Relaxed structures from a DFT study of a free-standing (111) film of 8 cation layers cut from polar orthorhombic (Pca21) ZrO2; polar axis c, with 1 × (OH⁻ added on the positive face and H⁺ added on the negative face) per 46 Å² cell

They can include metastable forms, forms that only their symmetry keeps from distorting, and reference structures, such as a clean host or a free molecule. Many lattices were held, and may come from another functional. Learned potentials proposed many of the starting structures, and made any amorphous part.

A film (2 H, 65 O and 32 Zr atoms), relaxed in r2SCAN+rVV10:
99
Lattice="7.1749 0 0 3.5716 6.3778 0 0 0 38.9" pbc="T T F"
H 5.691 5.349 6.991
O 5.688 4.596 7.594
O 0.729 0.348 8.076
O 8.746 5.735 8.081
O 3.658 2.536 8.251
Zr 3.622 4.907 8.741
Zr 5.261 1.295 8.993
Zr 1.837 1.732 9.013
O 6.905 2.605 9.01
Zr 7.21 4.663 9.112
O 3.36 0.304 9.649
O 9.127 3.756 9.776
O 5.035 4.695 10.111
O 6.363 0.017 10.266
O 4.647 2.063 10.934
O 1.587 1.438 11.031
O 7.258 4.636 11.308
Zr 3.486 0.453 11.799
Zr 5.368 3.706 11.91
Zr 8.854 3.388 11.967
Zr 7.189 0.227 12.083
O 3.347 4.497 12.233
O 6.979 2.298 12.606
O 5.484 5.79 12.775
O 5.159 0.18 12.901
O 2.861 2.012 13.149
O 8.204 4.076 13.929
O 5.175 3.446 14.01
O 7.253 0.28 14.337
Zr 7.046 2.465 14.747
Zr 5.249 5.386 14.94
Zr 8.957 5.724 14.858
Zr 3.583 2.263 15.042
O 3.37 0.134 15.091
O 3.369 4.316 15.582
O 5.452 1.433 15.717
O 1.57 2.18 15.844
O 6.433 4.036 16.126
O 4.628 6.08 16.908
O 8.747 5.474 16.965
O 3.648 2.296 17.299
Zr 3.442 4.487 17.718
Zr 1.778 1.37 17.819
Zr 5.245 1.027 17.9
O 6.942 2.146 18.035
Zr 7.152 4.285 18.004
O 6.942 6.335 18.547
O 9.019 3.455 18.678
O 5.14 4.189 18.811
O 10.004 6.056 19.089
O 1.569 1.117 19.929
O 4.635 1.716 19.87
O 7.216 4.312 20.267
Zr 3.439 0.127 20.68
Zr 5.347 3.386 20.783
Zr 8.814 3.047 20.868
O 3.338 4.165 20.995
Zr 3.543 6.305 20.97
O 6.941 1.974 21.518
O 5.411 5.476 21.642
O 8.709 6.206 21.778
O 2.835 1.696 22.049
O 8.211 3.734 22.838
O 5.137 3.14 22.895
O 3.606 6.325 23.237
Zr 7.009 2.142 23.652
Zr 5.209 5.063 23.823
Zr 8.911 5.41 23.754
Zr 3.54 1.943 23.934
O 6.908 6.181 23.957
O 3.332 3.992 24.486
O 5.402 1.126 24.61
O 1.534 1.831 24.735
O 6.424 3.723 25.003
O 4.632 5.722 25.806
O 8.728 5.184 25.879
O 3.596 1.974 26.205
Zr 3.402 4.168 26.606
Zr 1.737 1.03 26.719
Zr 5.191 0.733 26.837
O 6.908 1.823 26.91
Zr 7.114 3.988 26.882
O 6.898 6.004 27.466
O 1.784 3.157 27.555
O 5.119 3.792 27.689
O 10.044 5.751 27.982
O 1.559 0.867 28.809
O 4.586 1.383 28.805
O 7.176 4.026 29.167
Zr 5.274 3.144 29.644
Zr 1.529 2.694 29.673
Zr 6.975 6.15 29.662
O 3.266 3.75 29.893
Zr 10.538 6.042 29.893
O 6.86 1.802 30.422
O 5.238 5.192 30.453
O 8.691 5.77 30.631
O 2.753 1.384 31.035
H 2.491 1.084 31.909
